Simulation summary

r²SCAN gives an O atom (bonded to 3 In and 1 Zn; 3.56 Å from the defect) at interstitial H (charge -1; as a hydroxyl; nearest metals Zn at 2.5 Å, Zn at 2.6 Å, In at 2.7 Å, In at 2.8 Å and In at 2.9 Å) in amorphous indium zinc oxide with an atomic In:Zn ratio of 2:1 (remark: such values missed their lab check; a learned potential made the glass; metals trap two of the electrons, and in HSE06 such forms are almost never as stable as charge +1; includes a lasting rearrangement of the glass; the sign means little, as η is near 1) a ¹⁷O quadrupolar coupling constant C_Q of -0.78 MHz and an electric field gradient asymmetry parameter of 0.94. LAK on r2SCAN geometries predicts that an O atom (bonded to 1 In and 2 Ga; 3.25 Å from the defect) at an O vacancy holding two H (charge +2; as one H on metal and a hydroxyl; the missing O was bonded to 2 Ga and 1 Zn; nearest metals Ga at 1.7 Å, Zn at 2.1 Å, Ga at 2.9 Å, Ga at 3.1 Å and Zn at 3.3 Å) in amorphous In-Ga-Zn oxide (In:Ga:Zn = 1:2:1) (remark: such values missed their lab check; a learned potential made the glass; includes a lasting rearrangement of the glass) has a ¹⁷O quadrupolar coupling constant C_Q of 4.47 MHz. r²SCAN gives an O atom (bonded to 1 In and 3 Zn; 3.43 Å from the defect) at interstitial H (charge -1; as a hydroxyl; nearest metals In at 2.4 Å, In at 2.5 Å, Zn at 2.6 Å, Zn at 2.8 Å and In at 3.0 Å) in amorphous indium zinc oxide with an atomic In:Zn ratio of 1:3 (remark: such values missed their lab check; a learned potential made the glass; it may ionize in a larger cell; metals trap two of the electrons, and in HSE06 such forms are almost never as stable as charge +1) a ¹⁷O quadrupolar coupling constant C_Q of 1.27 MHz and an electric field gradient asymmetry parameter of 0.31. HSE06 on r2SCAN geometries gives an O atom (bonded to 2 Ga and 1 Zn at 1.83 to 2.01 Å) in amorphous gallium zinc oxide with an atomic Ga:Zn ratio of 1:1 (non-defective cell, melt-quench realization 6) (remark: such values missed their lab check; a learned potential made the glass; the sign means little, as η is near 1) a ¹⁷O quadrupolar coupling constant C_Q of 4.90 MHz.